Relaxed structures from a DFT study of interstitial V at the Frank partial of interstitial type in Si (Fd-3m)

They can include metastable forms and reference structures, such as a clean host or a free molecule. Learned potentials proposed many of the starting structures, and made any amorphous part.

The defect in the dipole's cell (Si624V, charge +1, net moment 4 μB), relaxed in r2SCAN:
625
Lattice="20.0514 -20.3168 -0.0005 20.2121 20.3168 -0.0013 0 0 15.3992" pbc="T T T"
Si 25.358 -12.394 0.021
Si 18.649 -9.758 0.018
Si 14.117 -9.163 0.002
Si 20.897 -9.011 0.039
Si 14.132 -6.771 0.041
Si 25.563 6.788 0.036
Si 18.797 9.021 0.037
Si 25.581 9.182 -0.002
Si 21.046 9.769 0.015
Si 14.336 12.399 0.021
Si 25.373 -10.051 0.059
Si 27.657 -9.524 0.104
Si 27.655 -7.143 0.122
Si 20.92 -6.661 0.079
Si 29.919 -6.563 0.133
Si 23.199 -5.974 0.101
Si 16.367 -5.899 0.067
Si 23.241 -3.599 0.142
Si 16.379 -3.519 0.118
Si 11.797 -2.811 0.12
Si 18.657 -2.739 0.129
Si 21.036 2.748 0.126
Si 27.901 2.832 0.113
Si 23.315 3.529 0.115
Si 16.45 3.605 0.139
Si 23.33 5.91 0.062
Si 16.493 5.981 0.099
Si 9.777 6.561 0.132
Si 18.772 6.67 0.077
Si 12.041 7.142 0.119
Si 12.038 9.523 0.102
Si 14.322 10.056 0.058
Si 29.941 -4.167 0.181
Si 25.528 -2.891 0.171
Si 18.708 -0.368 0.191
Si 20.984 0.377 0.191
Si 14.164 2.895 0.167
Si 9.758 4.164 0.176
Si 25.52 -0.47 0.286
Si 14.171 0.474 0.28
Si 11.911 -0.295 0.425
Si 27.772 0.317 0.44
Si 8.298 -1.338 1.471
Si 31.4 1.361 1.487
Si 6.01 -1.135 1.597
Si 33.686 1.149 1.608
Si 35.85 -1.947 1.744
Si 33.743 -1.113 1.668
Si 5.952 1.126 1.655
Si 3.841 1.956 1.74
Si 37.812 1.98 1.737
Si 22.085 18.349 1.732
Si 19.746 -19.148 1.753
Si 17.564 -15.995 1.833
Si 6.384 -4.765 1.838
Si 8.502 -3.633 1.838
Si 31.196 3.658 1.829
Si 33.314 4.788 1.835
Si 22.129 16.007 1.834
Si 19.937 19.158 1.752
Si 24.118 -16.062 1.869
Si 19.758 -15.203 1.853
Si 26.442 -13.253 1.945
Si 13.084 -13.203 1.864
Si 19.755 -12.872 1.897
Si 15.267 -12.228 1.886
Si 21.99 -12.145 1.919
Si 15.273 -9.872 1.924
Si 10.809 -9.57 1.888
Si 17.502 -9.017 1.946
Si 10.855 -7.192 1.885
Si 33.333 -4.733 1.899
Si 35.627 -4.247 1.87
Si 6.362 4.739 1.898
Si 28.84 7.219 1.882
Si 22.194 9.031 1.943
Si 28.887 9.598 1.886
Si 24.42 9.893 1.918
Si 17.705 12.154 1.919
Si 24.429 12.249 1.882
Si 19.939 12.882 1.896
Si 26.612 13.226 1.862
Si 13.253 13.258 1.946
Si 19.936 15.214 1.854
Si 28.74 -10.442 2.032
Si 22.01 -9.81 1.961
Si 24.285 -9.184 1.986
Si 31.003 -7.498 2.04
Si 24.306 -6.821 2.022
Si 17.517 -6.656 1.988
Si 26.587 -6.205 2.048
Si 12.976 -6.03 1.969
Si 19.779 -5.883 2.007
Si 12.965 -3.593 2.034
Si 19.81 -3.519 2.049
Si 15.226 -2.735 2.05
Si 24.47 2.748 2.046
Si 19.883 3.53 2.047
Si 26.727 3.616 2.023
Si 19.915 5.894 2.005
Si 26.72 6.054 1.964
Si 13.107 6.208 2.047
Si 22.177 6.669 1.983
Si 15.387 6.827 2.021
Si 8.694 7.495 2.042
Si 15.409 9.191 1.985
Si 17.684 9.819 1.96
Si 10.955 10.441 2.031
Si 26.623 -3.797 2.084
Si 28.9 -3.152 2.134
Si 22.098 -2.789 2.068
Si 22.122 -0.413 2.123
Si 17.57 0.423 2.123
Si 17.595 2.799 2.066
Si 10.792 3.157 2.136
Si 13.07 3.801 2.083
Si 15.302 -0.34 2.176
Si 24.386 0.352 2.178
Si 28.821 -0.71 2.422
Si 10.875 0.719 2.424
Si 8.824 -0.068 3.334
Si 30.865 0.082 3.342
Si 5.033 -1.926 3.544
Si 32.535 -1.586 3.583
Si 2.877 -1.159 3.648
Si 7.152 1.596 3.575
Si 34.654 1.942 3.557
Si 20.757 -18.343 3.683
Si 36.842 -1.143 3.671
Si 2.843 1.154 3.665
Si 36.808 1.17 3.652
Si 34.52 4.233 3.748
Si 18.928 18.353 3.683
Si 20.832 -16.001 3.774
Si 23.049 -15.263 3.797
Si 16.474 -15.226 3.764
Si 16.434 -12.904 3.806
Si 23.079 -12.95 3.841
Si 18.646 -12.098 3.825
Si 11.956 -10.227 3.814
Si 9.706 -6.537 3.8
Si 5.18 -4.215 3.755
Si 9.725 -4.147 3.786
Si 32.25 -3.873 3.819
Si 7.445 3.881 3.819
Si 29.973 4.178 3.774
Si 29.992 6.567 3.794
Si 32.127 7.726 3.791
Si 25.578 9.19 3.845
Si 27.739 10.256 3.81
Si 21.051 12.11 3.825
Si 27.783 12.62 3.791
Si 23.262 12.92 3.805
Si 16.615 12.958 3.842
Si 23.225 15.242 3.765
Si 16.644 15.272 3.799
Si 18.86 16.011 3.775
Si 25.358 -12.394 3.87
Si 25.372 -10.051 3.908
Si 18.649 -9.758 3.867
Si 14.117 -9.162 3.851
Si 20.898 -9.01 3.889
Si 14.133 -6.77 3.891
Si 20.921 -6.659 3.928
Si 23.2 -5.973 3.949
Si 16.368 -5.898 3.916
Si 23.328 5.915 3.912
Si 16.494 5.981 3.949
Si 18.773 6.669 3.927
Si 25.558 6.8 3.88
Si 18.798 9.02 3.888
Si 21.046 9.768 3.866
Si 14.322 10.056 3.909
Si 14.337 12.399 3.871
Si 27.657 -9.523 3.953
Si 27.653 -7.14 3.969
Si 29.918 -6.564 3.978
Si 29.94 -4.169 4.016
Si 23.242 -3.597 3.988
Si 16.38 -3.518 3.967
Si 25.528 -2.888 4.016
Si 11.797 -2.81 3.968
Si 18.658 -2.738 3.977
Si 18.709 -0.366 4.041
Si 20.985 0.379 4.04
Si 21.036 2.751 3.975
Si 27.903 2.839 3.952
Si 14.165 2.895 4.017
Si 23.313 3.535 3.959
Si 16.452 3.605 3.989
Si 9.757 4.164 4.026
Si 9.777 6.56 3.982
Si 12.041 7.142 3.969
Si 12.038 9.524 3.953
Si 25.518 -0.467 4.129
Si 14.171 0.474 4.127
Si 27.77 0.321 4.25
Si 11.911 -0.294 4.273
Si 8.299 -1.338 5.321
Si 31.381 1.36 5.33
Si 6.011 -1.136 5.447
Si 33.726 -1.112 5.517
Si 5.952 1.126 5.505
Si 33.67 1.15 5.458
Si 19.745 -19.148 5.604
Si 35.837 -1.944 5.595
Si 3.842 1.956 5.589
Si 37.81 1.98 5.588
Si 22.086 18.349 5.583
Si 19.938 19.158 5.604
Si 24.118 -16.062 5.719
Si 17.564 -15.995 5.685
Si 19.758 -15.203 5.704
Si 13.086 -13.2 5.712
Si 19.755 -12.872 5.746
Si 15.269 -12.227 5.735
Si 10.81 -9.568 5.737
Si 10.854 -7.19 5.734
Si 6.384 -4.765 5.689
Si 33.33 -4.733 5.748
Si 35.624 -4.245 5.72
Si 8.502 -3.633 5.688
Si 31.207 3.663 5.668
Si 6.362 4.739 5.747
Si 33.322 4.791 5.68
Si 28.843 7.226 5.726
Si 28.887 9.603 5.733
Si 24.43 12.248 5.735
Si 19.939 12.882 5.746
Si 26.613 13.226 5.713
Si 19.936 15.214 5.704
Si 22.13 16.007 5.684
Si 26.442 -13.253 5.794
Si 21.989 -12.145 5.769
Si 15.274 -9.87 5.773
Si 22.01 -9.81 5.81
Si 24.285 -9.185 5.835
Si 17.503 -9.016 5.795
Si 17.518 -6.655 5.837
Si 12.976 -6.029 5.819
Si 26.719 6.069 5.803
Si 22.178 6.666 5.835
Si 22.195 9.029 5.796
Si 15.409 9.19 5.835
Si 17.684 9.819 5.81
Si 24.421 9.89 5.77
Si 17.705 12.154 5.769
Si 13.251 13.258 5.795
Si 28.74 -10.442 5.881
Si 31.001 -7.495 5.89
Si 24.305 -6.821 5.871
Si 26.585 -6.207 5.898
Si 19.781 -5.882 5.856
Si 26.619 -3.798 5.931
Si 12.964 -3.593 5.883
Si 19.811 -3.518 5.898
Si 22.1 -2.787 5.915
Si 15.225 -2.736 5.898
Si 17.595 2.799 5.917
Si 24.481 2.756 5.884
Si 19.885 3.531 5.897
Si 26.729 3.641 5.851
Si 13.07 3.801 5.932
Si 19.915 5.894 5.855
Si 13.107 6.208 5.897
Si 15.387 6.827 5.871
Si 8.694 7.495 5.891
Si 10.954 10.442 5.881
Si 28.902 -3.178 5.976
Si 22.128 -0.411 5.972
Si 15.297 -0.34 6.024
Si 17.562 0.423 5.968
Si 24.396 0.363 6.028
Si 10.791 3.156 5.985
Si 28.832 -0.732 6.207
Si 10.876 0.719 6.274
Si 8.825 -0.068 7.183
Si 30.85 0.092 7.198
Si 5.035 -1.926 7.394
Si 32.521 -1.586 7.436
Si 7.153 1.596 7.424
Si 34.644 1.942 7.404
Si 20.759 -18.343 7.531
Si 2.88 -1.159 7.498
Si 36.836 -1.143 7.519
Si 2.844 1.154 7.514
Si 36.8 1.171 7.502
Si 18.923 18.354 7.533
Si 20.832 -16.001 7.625
Si 23.049 -15.263 7.647
Si 16.472 -15.226 7.615
Si 5.181 -4.215 7.605
Si 9.726 -4.147 7.636
Si 30.001 4.208 7.61
Si 34.516 4.233 7.6
Si 30.001 6.587 7.64
Si 32.134 7.736 7.64
Si 27.784 12.619 7.642
Si 23.225 15.242 7.615
Si 16.643 15.273 7.648
Si 18.859 16.011 7.624
Si 23.078 -12.95 7.691
Si 16.433 -12.904 7.657
Si 25.358 -12.394 7.72
Si 18.645 -12.098 7.675
Si 11.959 -10.22 7.663
Si 18.649 -9.758 7.717
Si 14.12 -9.159 7.701
Si 20.898 -9.011 7.738
Si 14.133 -6.768 7.74
Si 9.707 -6.537 7.65
Si 32.246 -3.874 7.671
Si 7.445 3.881 7.669
Si 25.559 6.792 7.728
Si 18.797 9.02 7.738
Si 25.58 9.187 7.699
Si 21.046 9.769 7.716
Si 27.741 10.254 7.661
Si 21.051 12.11 7.675
Si 14.336 12.4 7.721
Si 23.262 12.92 7.656
Si 16.614 12.959 7.691
Si 25.372 -10.052 7.758
Si 27.657 -9.525 7.802
Si 27.653 -7.144 7.818
Si 20.921 -6.659 7.778
Si 29.916 -6.563 7.83
Si 23.201 -5.974 7.799
Si 16.367 -5.898 7.765
Si 23.243 -3.596 7.836
Si 16.377 -3.519 7.816
Si 11.797 -2.811 7.819
Si 18.655 -2.74 7.825
Si 21.039 2.75 7.827
Si 27.94 2.883 7.757
Si 23.327 3.522 7.802
Si 16.45 3.605 7.838
Si 23.33 5.908 7.767
Si 16.494 5.981 7.799
Si 9.777 6.56 7.831
Si 18.772 6.67 7.777
Si 12.04 7.142 7.819
Si 12.038 9.524 7.802
Si 14.321 10.056 7.758
Si 29.936 -4.166 7.874
Si 25.534 -2.895 7.874
Si 18.693 -0.369 7.886
Si 20.964 0.38 7.872
Si 14.164 2.895 7.866
Si 9.757 4.164 7.876
Si 25.511 -0.475 7.981
Si 27.866 0.363 8.011
Si 14.171 0.474 7.978
Si 11.911 -0.294 8.124
Si 8.3 -1.338 9.171
Si 31.376 1.362 9.188
Si 6.012 -1.135 9.297
Si 33.667 1.151 9.31
Si 35.831 -1.943 9.444
Si 33.718 -1.111 9.367
Si 5.953 1.126 9.355
Si 3.843 1.956 9.439
Si 37.811 1.981 9.434
Si 22.087 18.349 9.431
Si 19.745 -19.147 9.451
Si 17.563 -15.995 9.535
Si 6.385 -4.766 9.539
Si 8.503 -3.633 9.538
Si 31.201 3.664 9.518
Si 33.318 4.792 9.534
Si 22.129 16.008 9.534
Si 19.939 19.158 9.45
Si 24.118 -16.062 9.569
Si 19.757 -15.203 9.554
Si 26.442 -13.253 9.644
Si 13.085 -13.2 9.563
Si 19.754 -12.872 9.596
Si 15.268 -12.228 9.586
Si 21.989 -12.146 9.619
Si 15.273 -9.871 9.623
Si 10.812 -9.567 9.588
Si 17.501 -9.019 9.645
Si 10.855 -7.189 9.585
Si 33.33 -4.732 9.598
Si 35.624 -4.245 9.569
Si 6.362 4.739 9.597
Si 28.852 7.226 9.579
Si 22.195 9.03 9.644
Si 28.888 9.604 9.586
Si 24.421 9.89 9.621
Si 17.705 12.154 9.619
Si 24.43 12.248 9.584
Si 19.939 12.883 9.596
Si 26.613 13.225 9.563
Si 13.25 13.258 9.645
Si 19.936 15.214 9.553
Si 28.74 -10.442 9.731
Si 22.009 -9.811 9.66
Si 24.284 -9.187 9.685
Si 31 -7.495 9.74
Si 24.304 -6.824 9.721
Si 17.514 -6.658 9.687
Si 26.586 -6.216 9.747
Si 12.977 -6.029 9.669
Si 19.777 -5.888 9.707
Si 12.965 -3.593 9.734
Si 19.8 -3.526 9.748
Si 15.225 -2.735 9.749
Si 24.469 2.743 9.75
Si 19.883 3.53 9.747
Si 26.761 3.643 9.692
Si 19.914 5.894 9.705
Si 26.718 6.082 9.666
Si 13.107 6.208 9.747
Si 22.177 6.666 9.685
Si 15.387 6.827 9.72
Si 8.694 7.495 9.741
Si 15.409 9.191 9.685
Si 17.684 9.819 9.66
Si 10.954 10.442 9.731
Si 26.62 -3.812 9.784
Si 28.893 -3.165 9.833
Si 22.092 -2.812 9.768
Si 22.036 -0.438 9.823
Si 17.564 0.423 9.823
Si 17.594 2.799 9.766
Si 10.791 3.157 9.835
Si 13.07 3.801 9.782
Si 15.299 -0.34 9.876
Si 24.281 0.282 9.878
V 26.657 1 10.031
Si 28.828 -0.721 10.107
Si 10.876 0.719 10.124
Si 8.825 -0.068 11.034
Si 30.843 0.098 11.064
Si 5.035 -1.926 11.243
Si 32.515 -1.584 11.287
Si 2.88 -1.158 11.347
Si 36.807 1.171 11.349
Si 7.153 1.596 11.274
Si 34.652 1.943 11.252
Si 20.758 -18.343 11.38
Si 36.841 -1.142 11.364
Si 2.844 1.154 11.363
Si 18.927 18.354 11.379
Si 20.832 -16.001 11.474
Si 23.049 -15.263 11.496
Si 16.469 -15.226 11.466
Si 16.432 -12.905 11.507
Si 23.078 -12.95 11.541
Si 18.644 -12.1 11.525
Si 11.957 -10.224 11.514
Si 9.707 -6.538 11.501
Si 5.181 -4.215 11.454
Si 9.726 -4.148 11.486
Si 32.248 -3.874 11.52
Si 7.445 3.881 11.519
Si 29.984 4.188 11.46
Si 34.513 4.234 11.452
Si 29.997 6.574 11.497
Si 32.13 7.731 11.492
Si 25.581 9.184 11.548
Si 27.741 10.253 11.513
Si 21.051 12.11 11.524
Si 27.784 12.617 11.493
Si 23.262 12.921 11.505
Si 16.614 12.959 11.54
Si 23.225 15.242 11.464
Si 16.643 15.273 11.497
Si 18.859 16.011 11.473
Si 25.358 -12.394 11.57
Si 25.372 -10.051 11.608
Si 18.647 -9.76 11.567
Si 14.118 -9.161 11.552
Si 20.895 -9.015 11.589
Si 14.132 -6.77 11.591
Si 20.916 -6.665 11.629
Si 16.367 -5.899 11.616
Si 23.328 5.907 11.612
Si 16.493 5.98 11.648
Si 18.772 6.669 11.627
Si 25.558 6.789 11.595
Si 18.797 9.02 11.587
Si 21.046 9.769 11.565
Si 14.321 10.056 11.608
Si 14.336 12.4 11.57
Si 27.657 -9.525 11.653
Si 27.653 -7.143 11.671
Si 29.916 -6.563 11.68
Si 23.195 -5.983 11.651
Si 29.938 -4.165 11.723
Si 23.233 -3.609 11.694
Si 16.377 -3.519 11.667
Si 25.523 -2.924 11.719
Si 11.797 -2.811 11.669
Si 18.655 -2.741 11.68
Si 18.693 -0.369 11.745
Si 21.034 2.75 11.675
Si 27.929 2.842 11.677
Si 14.164 2.895 11.716
Si 23.318 3.522 11.674
Si 16.45 3.605 11.689
Si 9.758 4.164 11.726
Si 9.777 6.56 11.681
Si 12.04 7.142 11.668
Si 12.038 9.524 11.652
Si 20.964 0.38 11.76
Si 14.171 0.474 11.829
Si 25.511 -0.523 11.852
Si 11.911 -0.295 11.974
Si 27.848 0.259 12.075
Si 8.299 -1.338 13.021
Si 31.393 1.363 13.041
Si 6.011 -1.135 13.146
Si 33.732 -1.113 13.208
Si 5.952 1.126 13.204
Si 33.681 1.15 13.157
Si 19.747 -19.147 13.3
Si 35.842 -1.945 13.288
Si 3.842 1.956 13.289
Si 37.813 1.981 13.284
Si 22.086 18.349 13.281
Si 19.939 19.158 13.299
Si 24.119 -16.062 13.418
Si 17.563 -15.995 13.385
Si 19.758 -15.203 13.403
Si 13.083 -13.202 13.415
Si 19.755 -12.873 13.446
Si 15.267 -12.229 13.436
Si 10.81 -9.57 13.438
Si 10.855 -7.192 13.435
Si 6.385 -4.766 13.388
Si 33.331 -4.733 13.449
Si 35.625 -4.246 13.419
Si 8.502 -3.633 13.388
Si 31.186 3.661 13.379
Si 6.363 4.739 13.447
Si 33.308 4.789 13.384
Si 28.843 7.217 13.432
Si 28.888 9.596 13.437
Si 24.43 12.247 13.433
Si 19.939 12.883 13.445
Si 26.612 13.226 13.413
Si 19.936 15.214 13.402
Si 22.129 16.008 13.383
Si 26.442 -13.253 13.494
Si 21.989 -12.146 13.469
Si 15.273 -9.872 13.474
Si 22.009 -9.811 13.511
Si 24.285 -9.187 13.536
Si 17.501 -9.018 13.496
Si 17.516 -6.657 13.538
Si 12.976 -6.03 13.519
Si 26.725 6.048 13.515
Si 22.177 6.665 13.535
Si 22.195 9.029 13.492
Si 15.409 9.19 13.535
Si 17.684 9.819 13.509
Si 24.422 9.89 13.471
Si 17.705 12.154 13.468
Si 13.251 13.258 13.495
Si 28.74 -10.442 13.581
Si 31.001 -7.495 13.591
Si 24.305 -6.824 13.573
Si 26.587 -6.212 13.6
Si 19.778 -5.884 13.557
Si 26.621 -3.807 13.64
Si 12.964 -3.594 13.584
Si 19.808 -3.521 13.6
Si 22.096 -2.793 13.62
Si 15.224 -2.736 13.6
Si 24.474 2.74 13.599
Si 17.593 2.798 13.616
Si 19.882 3.53 13.598
Si 26.728 3.607 13.578
Si 13.07 3.801 13.632
Si 19.914 5.893 13.555
Si 13.107 6.208 13.596
Si 15.387 6.827 13.57
Si 8.694 7.495 13.591
Si 10.955 10.443 13.581
Si 28.901 -3.175 13.687
Si 22.125 -0.417 13.675
Si 15.297 -0.341 13.728
Si 24.394 0.346 13.732
Si 17.561 0.423 13.678
Si 10.791 3.156 13.685
Si 28.846 -0.748 14.046
Si 10.876 0.719 13.974
Si 8.825 -0.068 14.884
Si 30.888 0.085 14.906
Si 5.033 -1.925 15.093
Si 32.55 -1.588 15.136
Si 7.152 1.596 15.124
Si 34.657 1.942 15.102
Si 20.757 -18.343 15.231
Si 2.878 -1.159 15.197
Si 36.841 -1.143 15.214
Si 2.843 1.154 15.213
Si 36.81 1.17 15.199
Si 18.927 18.354 15.229
Si 20.833 -16.001 15.323
Si 23.049 -15.263 15.346
Si 16.468 -15.226 15.314
Si 5.18 -4.215 15.304
Si 9.726 -4.148 15.336
Si 29.968 4.174 15.33
Si 34.511 4.233 15.299
Si 29.99 6.564 15.348
Si 32.125 7.724 15.342
Si 27.784 12.617 15.342
Si 23.225 15.243 15.313
Si 16.644 15.272 15.347
Si 18.86 16.011 15.323
Si 23.079 -12.95 15.391
Si 16.433 -12.905 15.357
Si 18.645 -12.099 15.375
Si 11.956 -10.228 15.364
Si 9.706 -6.538 15.35
Si 32.25 -3.873 15.371
Si 7.445 3.881 15.369
Si 27.74 10.253 15.362
Si 21.05 12.11 15.373
Si 23.261 12.921 15.354
Si 16.615 12.958 15.39
